[HSE06 on r2SCAN geometries] amorphous In-Ga-Zn oxide (In:Ga:Zn = 3:1:1), O atom (bonded to 2 In, 1 Ga and 1 Zn at 1.91 to 2.32 Å), defect-free, quenched sample 1 (remark: such values missed their lab check; a learned potential made the glass): C_Q (e²qQ/h) of ¹⁷O = 2.79 MHz
[r²SCAN] rock salt GaN with Ca on 4.17% of the cation sites and Hf on 4.17% of the cation sites, stress-free, one quasi-random Ga44Ca2Hf2N48 cell (remark: not checked against measurements): unit-cell dimension a = 4.269 angstrom
[transition-state theory on rev-vdW-DF2//r2SCAN+rVV10] amorphous SiO₂ film surface with an areal OH density of 4.1/nm², dichlorobis(cyclopentadienyl)hafnium adsorbed on a full inhibitor layer of bis(dimethylamino)dimethylsilane (bound by SiMe2(NMe2)2 + H* → SiC4H12N* + C2H7N; 2.1 per nm²), supercell area 1.45 nm², p_gas = 10 Pa (remark: not checked against measurements; one patch of a glass that a learned potential made; the slab has a lower form; with estimated vibrations): log10 θ_mol,eq (fractional, non-reactive) at 250 °C = -6.9
[HSE06-D3(BJ)//r2SCAN+rVV10] amorphous Ta₂O₅ film surface with an areal OH density of 4.7/nm², reaction O-H* + MoOCl4 → O-MoCl4(OH)*, simulation cell cross-section 1.27 nm² (remark: r2SCAN+rVV10 missed its lab check on barriers; includes a surface proton's move; one patch of a glass that a learned potential made; the slab has a lower form): activation energy from the adsorbed state = 0.79 eV
[r2SCAN+rVV10//rev-vdW-DF2] CH₃O(ads) on Ru(101̄5), cell cross-section 1.35 nm^2 (remark: a forced packing, past saturation): adsorbate formation energy, averaged over all adsorbates at 11.8/nm², with respect to CH₄(g), H₂O(g) and H₂(g) = 0.97 eV
[rev-vdW-DF2] hydroxylated monoclinic HfO2(-111), with 2.3 terminal OH and 2.3 bridging OH per nm², band of the O-H stretch of hydrogen-bonded OH bonded to two Hf (one mode per cell) at the reacting site before the step OH* + CF3COOH → O2CCF3* + H2O, 1.3 nm² cell (remark: not checked against measurements): absolute IR intensity A per cell (E-field perpendicular to the surface) = 38 km/mol
[r²SCAN] amorphous InGaZnO4 (cooled at 3 K/ps), O atom (bonded to 3 In and 1 Ga; 3.52 Å from the defect) at interstitial H (charge -1; as a hydroxyl; nearest metals Zn at 2.4 Å, Ga at 2.5 Å, In at 2.6 Å, In at 2.7 Å and Zn at 3.0 Å) (remark: such values missed their lab check; a learned potential made the glass; it may ionize in a larger cell; metals trap two of the electrons, and in HSE06 such forms are almost never as stable as charge +1; includes a lasting rearrangement of the glass): C_Q (e²qQ/h) of ¹⁷O = -2.86 MHz, quadrupole asymmetry parameter η = 0.35
[harmonic transition-state theory on optB88-vdW//rev-vdW-DF2] decomposition of adsorbed Ni(CH₃N(CH₃)CH₂CHN(CH₃)CH₃)Cl₂ to adsorbed NiCl₂ and CH₃N(CH₃)CH₂CHN(CH₃)CH₃ species on the Al/Ni-terminated (110) surface of NiAl (remark: the same calculation in rev-vdW-DF2 missed its lab check on barriers; the barrier may be far too high, as the path may not begin at the reactant's lowest pose): log10 of the forward rate constant in s⁻¹ at 200 °C = 1.8, log10 of the forward rate constant in s⁻¹ at 300 °C = 4.0, log10 of the forward rate constant in s⁻¹ at 400 °C = 5.5, log10 of the reverse rate constant in s⁻¹ at 300 °C, per site at unit coverages = 3.5